First-principles data

hybrid DFT (HSE06) run on Ni4Al(001) slab (Imma, #74), 5.9 Å thick film (remark: doubtful: the cells may be in different spin or electronic states, so their differences needn't come from the stated change) finished: WF = 4.0 eV
MVS run on ordered Mg1.5Zn0.5Au(101) slab (P4/mmm, #123), 9.4 Å thick film finished: WF = 3.8 eV